Simulation summary

compound & space group & system & theory & longest distance from Cl to its first shell of neighbours [Å] & mean transverse strain [%] \\
\hline
Ca2Br3Cl & Pm & +2.4% uniaxial strain along [001] & DFT (r2SCAN) & 2.778 & -0.989 \\